Computed values

r2SCAN meta-GGA predicts that perfect-lattice fcc Cu (uniaxial tension normal to (114) at 0 K, lateral lattice fixed, no shear, minimal cell (slip suppressed)) has a mean lateral stress (at the highest normal stress, tension positive) of 16.2 GPa.